Computed values

formula; symmetry; functional; result
C22H26Cl2N6Pd; P-1; r2SCAN+rVV10; "electron effective mass at 16° from the b axis 6.7 m₀; effective electron mass at 17° to the a* axis 20 m₀; electron effective mass at 19° from the normal to the ab plane 49 m₀"
NpPb2Rb3S6; No. 12; r2SCAN+rVV10; "electron effective mass me* at 2° from a 8.1 m₀; electron effective mass at 2° from the normal to the ab plane 16 m₀; me* along b 20 m₀"
sodium tetrahydroxidozincate (Na2Zn(OH)4); No. 14; DFT-r2SCAN; "me* along b 0.44 m₀; effective electron mass at 15° to the a* axis 0.46 m₀; electron effective mass at 15° from the c axis 0.47 m₀"
NaCsSi2O5; No. 33; DFT-r2SCAN; "electron effective mass me* along the c direction 0.44 m₀; electron mass parallel to the a-axis 0.46 m₀; me* along b 0.48 m₀"
Lu(CH3ON)2(HCO2)3; C2; DFT-r2SCAN; "me* along b 3.7 m₀; electron effective mass at 5° from the normal to the ab plane 35 m₀"
alpha-lithium metagallate; -; DFT-r2SCAN; "effective mass of conduction electrons within the a–b plane 0.38 m₀; electron effective mass me* along the c direction 0.58 m₀"
Pd2MnZn2O8; No. 12; DFT-r2SCAN; "electron effective mass at 3° from the normal to the ab plane 0.71 m₀; me* along b 2.1 m₀; electron effective mass me* at 3° from a 2.8 m₀"
La4O4SeS2; Amm2; DFT-r2SCAN; "electron mass parallel to the a-axis 0.18 m₀; me* along b 2.0 m₀; electron effective mass me* along the c direction 2.8 m₀"
RhPSe; No. 31; DFT-r2SCAN; "electron effective mass me* along the c direction 0.37 m₀; me* along b 0.43 m₀; electron mass parallel to the a-axis 0.53 m₀"
LuAlO3; Pnma; DFT-r2SCAN; "electron mass parallel to the a-axis 0.75 m₀; electron effective mass me* along the c direction 0.76 m₀; me* along b 0.82 m₀"
PbBiO5P; No. 2; DFT-r2SCAN; "electron m* at 14° relative to [10−1] 0.49 m₀; electron m* at 4° relative to [101] 0.59 m₀; electron effective mass at 13° from the normal to the ac plane 2.5 m₀"
ordered Cs0.5Na0.5AcO2; No. 63; DFT-r2SCAN; "electron mass parallel to the a-axis 0.43 m₀; electron effective mass me* along the c direction 0.74 m₀; me* along b 1.1 m₀"
ZrLa2S5; No. 62; DFT-r2SCAN; "me* along b 0.72 m₀; electron effective mass me* along the c direction 0.84 m₀; electron mass parallel to the a-axis 1.1 m₀"
In2Ca3O6; No. 26; DFT-r2SCAN; "electron mass parallel to the a-axis 0.35 m₀; electron effective mass me* along the c direction 0.39 m₀; me* along b 0.42 m₀"
Ag2Sr5O8; No. 139; DFT-r2SCAN; "effective mass of conduction electrons within the a–b plane 0.44 m₀; electron effective mass me* along the c direction 3.1 m₀"
YBi3O6; R-3; DFT-r2SCAN; "effective mass of conduction electrons within the a–b plane 0.94 m₀; electron effective mass me* along the c direction 2.0 m₀"
NaPb2ScO6; R3; DFT-r2SCAN; "effective mass of conduction electrons within the a–b plane 0.47 m₀; electron effective mass me* along the c direction 0.39 m₀"
Fr3S2O8; No. 12; DFT-r2SCAN; "electron effective mass at 4° from the c axis 5.2 m₀; effective electron mass at 4° to the a* axis 46 m₀"
trirutile zinc tantalate; -; DFT-r2SCAN; "effective mass of conduction electrons within the a–b plane 3.0 m₀; electron effective mass me* along the c direction 1.1 m₀"
PuAcK2S4; No. 10; r2SCAN+rVV10; "me* along b 2.9 m₀; effective electron mass at 7° to the a* axis 29 m₀"
tetragonal calcium titanium trioxide; -; DFT-r2SCAN; "effective mass of conduction electrons within the a–b plane 1.2 m₀; electron effective mass me* along the c direction 0.56 m₀"
C14H6Br2S4; P21/c; r2SCAN+rVV10; "electron effective mass at 2° from the normal to the ab plane 3.4 m₀; me* along b 3.6 m₀; electron effective mass me* at 2° from a 10 m₀"
B18H16S2; P21/c; r2SCAN+rVV10; "electron effective mass me* at 12° from a 3.0 m₀; electron effective mass at 12° from the normal to the ab plane 7.0 m₀; me* along b 12 m₀"
RhGa2Na3O6; No. 12; DFT-r2SCAN; "effective electron mass at 4° to the a* axis 2.5 m₀; me* along b 3.9 m₀; electron effective mass at 4° from the c axis 4.7 m₀"
SnCa5Br12; No. 12; r2SCAN+rVV10; "electron mass parallel to the a-axis 1.2 m₀; me* along b 1.2 m₀; out-of-plane (⊥ ab) electron effective mass m* 10 m₀"
AlNS2Cl6; No. 11; r2SCAN+rVV10; me* along b 2.1 m₀
HfGe2O6; No. 15; DFT-r2SCAN; "electron effective mass at 20° from the normal to the ab plane 0.44 m₀; electron effective mass me* at 20° from a 0.50 m₀; me* along b 0.90 m₀"
CaGeO3; C2/c; DFT-r2SCAN; "electron effective mass at 4° from the normal to the ab plane 0.44 m₀; electron effective mass me* at 4° from a 0.47 m₀; me* along b 0.48 m₀"
Rb4Ce3YS8; R-3m; r2SCAN+rVV10; "effective mass of conduction electrons within the a–b plane 1.1 m₀; electron effective mass me* along the c direction 1.1 m₀"
Sr5Na2Cl12; No. 12; r2SCAN+rVV10; "me* along b 0.45 m₀; effective electron mass at 2° to the a* axis 0.48 m₀; electron effective mass at 2° from the c axis 0.50 m₀"
Ac3LaCs4S8; No. 166; r2SCAN+rVV10; "effective mass of conduction electrons within the a–b plane 0.56 m₀; electron effective mass me* along the c direction 0.61 m₀"
C11H12O2S2; No. 4; r2SCAN+rVV10; "effective electron mass at 2° to the a* axis 2.2 m₀; me* along b 3.1 m₀; electron effective mass at 2° from the c axis 15 m₀"